Fe3Ni12Rh (space group P4/mmm) / r²SCAN / per-atom electron population of the occupied Fe(3d) states: 6.6 / iron 3d band centre (filled states only, Fermi level at zero): -3.78 eV / per-atom electron population of the occupied Ni(3d) states: 8.8 / nickel 3d band centre (filled states only, Fermi level at zero): -2.48 eV / per-atom electron population of the occupied Rh(4d) states: 8.4 / rhodium 4d band centre (filled states only, Fermi level at zero): -3.20 eV
C15 ZrW2 / r²SCAN / per-atom electron population of the occupied Zr(4d) states: 3.0 / zirconium 4d band centre (filled states only, Fermi level at zero): -1.70 eV / per-atom electron population of the occupied W(5d) states: 5.0 / tungsten 5d band centre (filled states only, Fermi level at zero): -2.30 eV
cerium indium sulfide Ce3InS6 (space group P21212) / r²SCAN / per-atom electron population of the occupied Ce(5d) states: 1.7 / per-atom electron population of the occupied Ce(4f) states: 1.2 / occupied Ce 4f band centre relative to the VBM: -0.43 eV / per-atom electron population of the occupied In(5s) states: 0.9 / occupied In 5s band centre relative to the VBM: -7.12 eV / per-atom electron population of the occupied In(5p) states: 1.5
C14H18Cl2N2O2Ti (space group Cc) / r2SCAN+rVV10 / per-atom electron population of the occupied C(2p) states: 2.9 / occupied C 2p band centre relative to the VBM: -4.36 eV / per-atom electron population of the occupied O(2p) states: 4.7 / occupied O 2p band centre relative to the VBM: -2.78 eV / per-atom electron population of the occupied Cl(3p) states: 5.5 / occupied Cl 3p band centre relative to the VBM: -1.11 eV
tin iridium selenide SnIrSe3 (space group P21/m) / r2SCAN+rVV10 / per-atom electron population of the occupied Sn(5s) states: 1.6 / tin 5s band centre (filled states only, Fermi level at zero): -6.46 eV / per-atom electron population of the occupied Sn(5p) states: 2.0 / per-atom electron population of the occupied Ir(5d) states: 7.7 / iridium 5d band centre (filled states only, Fermi level at zero): -2.74 eV / per-atom electron population of the occupied Se(4p) states: 4.3
La2Pt4Sb3As (space group P-4m2) / r²SCAN / per-atom electron population of the occupied As(4p) states: 3.5 / arsenic 4p band centre (filled states only, Fermi level at zero): -4.23 eV
rubidium potassium indium antimonide RbK2InSb2 (space group Ibam) / r2SCAN+rVV10 / per-atom electron population of the occupied Rb(4p) states: 6.0 / occupied Rb 4p band centre relative to the VBM: -12.08 eV / per-atom electron population of the occupied K(3p) states: 6.0 / occupied K 3p band centre relative to the VBM: -14.70 eV / per-atom electron population of the occupied In(5s) states: 1.1 / occupied In 5s band centre relative to the VBM: -5.25 eV
calcium iridium antimonide CaIrSb (space group Pnma) / r²SCAN / per-atom electron population of the occupied Ir(5d) states: 8.5 / iridium 5d band centre (filled states only, Fermi level at zero): -2.35 eV / per-atom electron population of the occupied Sb(5s) states: 1.6 / antimony 5s band centre (filled states only, Fermi level at zero): -10.17 eV / per-atom electron population of the occupied Sb(5p) states: 3.8 / antimony 5p band centre (filled states only, Fermi level at zero): -3.75 eV
lanthanum palladium chloride La6PdCl11 (space group C2/m) / r2SCAN+rVV10 / per-atom electron population of the occupied La(5d) states: 1.6 / occupied La 5d band centre relative to the VBM: -3.92 eV / per-atom electron population of the occupied La(4f) states: 0.2 / occupied La 4f band centre relative to the VBM: -3.62 eV / per-atom electron population of the occupied Pd(4d) states: 8.9 / occupied Pd 4d band centre relative to the VBM: -4.09 eV
Mn-Fe-Rh compound MnFe2Rh9 (space group P4/mmm) / r²SCAN / per-atom electron population of the occupied Mn(3d) states: 5.5 / manganese 3d band centre (filled states only, Fermi level at zero): -2.91 eV / per-atom electron population of the occupied Fe(3d) states: 6.4 / iron 3d band centre (filled states only, Fermi level at zero): -3.56 eV / per-atom electron population of the occupied Rh(4d) states: 8.3 / rhodium 4d band centre (filled states only, Fermi level at zero): -2.83 eV
AgGaGe2O6 (space group C2/c) / r²SCAN / per-atom electron population of the occupied Ge(4s) states: 0.5 / occupied Ge 4s band centre relative to the VBM: -8.93 eV / per-atom electron population of the occupied Ge(4p) states: 1.0 / occupied Ge 4p band centre relative to the VBM: -5.54 eV / per-atom electron population of the occupied O(2p) states: 5.0 / occupied O 2p band centre relative to the VBM: -3.81 eV
CoGeO3 (space group R-3) / r2SCAN+U / per-atom electron population of the occupied O(2p) states: 5.1 / occupied O 2p band centre relative to the VBM: -3.45 eV
Ti5B2Sb (space group I4/mcm) / r²SCAN / per-atom electron population of the occupied Ti(3d) states: 2.9 / titanium 3d band centre (filled states only, Fermi level at zero): -1.56 eV / per-atom electron population of the occupied B(2p) states: 2.7 / boron 2p band centre (filled states only, Fermi level at zero): -2.82 eV / per-atom electron population of the occupied Sb(5s) states: 1.5 / antimony 5s band centre (filled states only, Fermi level at zero): -10.57 eV
La-Cu-Ga compound La3CuGa (space group P21/m) / r²SCAN / per-atom electron population of the occupied La(5d) states: 2.3 / lanthanum 5d band centre (filled states only, Fermi level at zero): -1.51 eV / per-atom electron population of the occupied La(4f) states: 0.1 / lanthanum 4f band centre (filled states only, Fermi level at zero): -1.08 eV / per-atom electron population of the occupied Cu(3d) states: 9.7 / copper 3d band centre (filled states only, Fermi level at zero): -2.95 eV
Chevrel-phase BaMo6S8 / r²SCAN / per-atom electron population of the occupied Ba(5p) states: 6.0 / barium 5p band centre (filled states only, Fermi level at zero): -13.06 eV / per-atom electron population of the occupied Mo(4d) states: 5.1 / molybdenum 4d band centre (filled states only, Fermi level at zero): -2.63 eV / per-atom electron population of the occupied S(3p) states: 4.6 / sulfur 3p band centre (filled states only, Fermi level at zero): -3.69 eV
Sr-Bi compound Sr3Bi2 (space group R-3c) / r2SCAN+rVV10 / per-atom electron population of the occupied Bi(6s) states: 1.8 / occupied Bi 6s band centre relative to the VBM: -9.39 eV / per-atom electron population of the occupied Bi(6p) states: 5.0 / occupied Bi 6p band centre relative to the VBM: -0.77 eV
vanadium hydride VH2 (space group I4/mmm) / r²SCAN / per-atom electron population of the occupied V(3d) states: 4.0 / vanadium 3d band centre (filled states only, Fermi level at zero): -2.42 eV / per-atom electron population of the occupied H(1s) states: 1.2 / hydrogen 1s band centre (filled states only, Fermi level at zero): -6.78 eV
YbGa2H2 (space group P-3m1) / r²SCAN / per-atom electron population of the occupied Ga(4p) states: 2.2 / gallium 4p band centre (filled states only, Fermi level at zero): -3.87 eV / per-atom electron population of the occupied H(1s) states: 1.0 / hydrogen 1s band centre (filled states only, Fermi level at zero): -5.80 eV
manganese niobium oxide MnNbO4 (space group I-4m2) / r2SCAN+U / per-atom electron population of the occupied Mn(3d) states: 4.9 / manganese 3d band centre (filled states only, Fermi level at zero): -3.61 eV / per-atom electron population of the occupied Nb(4d) states: 2.5 / niobium 4d band centre (filled states only, Fermi level at zero): -5.02 eV / per-atom electron population of the occupied O(2p) states: 4.9 / oxygen 2p band centre (filled states only, Fermi level at zero): -3.50 eV
ZnSn (space group P63/mmc) / r²SCAN / per-atom electron population of the occupied Zn(3d) states: 9.9 / zinc 3d band centre (filled states only, Fermi level at zero): -7.92 eV / per-atom electron population of the occupied Sn(5s) states: 1.8 / tin 5s band centre (filled states only, Fermi level at zero): -7.11 eV / per-atom electron population of the occupied Sn(5p) states: 3.0 / tin 5p band centre (filled states only, Fermi level at zero): -3.13 eV
Ag2GeO4 (space group Fddd) / r²SCAN / per-atom electron population of the occupied Ag(4d) states: 9.4 / occupied Ag 4d band centre relative to the VBM: -3.15 eV / per-atom electron population of the occupied Ge(4s) states: 0.5 / occupied Ge 4s band centre relative to the VBM: -7.72 eV / per-atom electron population of the occupied Ge(4p) states: 1.0 / occupied Ge 4p band centre relative to the VBM: -4.74 eV
Mo5Mn (space group Cmmm) / r²SCAN / per-atom electron population of the occupied Mo(4d) states: 5.2 / molybdenum 4d band centre (filled states only, Fermi level at zero): -2.73 eV / per-atom electron population of the occupied Mn(3d) states: 5.6 / manganese 3d band centre (filled states only, Fermi level at zero): -2.45 eV
Sn4(PO4)3 (space group R3c) / r²SCAN / per-atom electron population of the occupied Sn(5s) states: 1.5 / tin 5s band centre (filled states only, Fermi level at zero): -3.94 eV / per-atom electron population of the occupied Sn(5p) states: 1.2 / tin 5p band centre (filled states only, Fermi level at zero): -3.39 eV / per-atom electron population of the occupied P(3p) states: 1.0 / phosphorus 3p band centre (filled states only, Fermi level at zero): -5.93 eV
Cs2Al2As2O7 (space group Imm2) / r²SCAN / per-atom electron population of the occupied Cs(5p) states: 5.9 / occupied Cs 5p band centre relative to the VBM: -7.20 eV / per-atom electron population of the occupied Al(3p) states: 0.8 / occupied Al 3p band centre relative to the VBM: -3.91 eV / per-atom electron population of the occupied As(4s) states: 1.2 / occupied As 4s band centre relative to the VBM: -6.96 eV